Computed values

compound, space group, method, formation energy from the elements [eV per atom]
TiNi₃O₅, No. 11, r²SCAN+U, -1.8